Formula, Symmetry, System, Theory, Result
RbAgI2, P-3m1, pressure: 4 GPa, DFT (r2SCAN), cell volume per atom 32.9 Å³/atom
Al6N5P, P3m1, +2% isotropic strain within the (0001) plane, DFT-PBEsol, mean density of states in a window of roughly ±0.4 eV centred on EF 0.049 states/eV per atom; mean in-plane stress (negative in compression) 5.791 GPa
wurtzite GaP, -, +1.6% isotropic strain within the (10-10) plane, GFN1-xTB (tight binding), E_strained − E_unstrained 4.987 meV/atom; mean in-plane stress (negative in compression) 2.177 GPa
WNbSi4, Cmme, -, SCAN, mean density of states in a window of roughly ±0.4 eV centred on EF 0.245 states/eV per atom